First-principles data

compound  symmetry  method  bulk modulus [GPa]
V36Rh17C18Sb  P-6m2  r²SCAN  254
Al2Te5  I4/m  r2SCAN+rVV10  23
Mg2Be17  R-3m  r2SCAN+rVV10  103
NbWNi6  Pmm2  r²SCAN  251
V3N2  R-3c  r²SCAN  300
MnNiSi  Pnma  r²SCAN  157
zirconium trisulphide  P21/m  r2SCAN+rVV10  43
Ni2Pd4As3  Amm2  r²SCAN  156
TiTa2Mo  F-43m  r²SCAN  191
Lu7Nb8MoC16  P-1  r²SCAN  232
Ag2GeSeS2  Cc  r2SCAN+rVV10  53
AgCdInS3  C2221  r2SCAN+rVV10  63
NaCdAsO4  Pnma  r²SCAN  80
perovskite-type YRh3B  Pm-3m  r²SCAN  194
CsAgTe  Pmma  r2SCAN+rVV10  16
NaFe47Ge16  I4/mmm  r²SCAN  157
ScZr3N4  Pm-3m  r2SCAN+rVV10  258
TaS5  P21/m  r2SCAN+D4  31
PdCu7  Fm-3m  r²SCAN  166
ordered Mg0.25Zn0.75Te  P-4m2  r2SCAN+rVV10  48
D022 tantalum trialuminide  I4/mmm  r²SCAN  143
C14 Ta2Ni3Si  -  r²SCAN  240
NaCeFe4As4  Cmmm  r²SCAN  62
Cu2Ga2SeS3  C2  r2SCAN+rVV10  85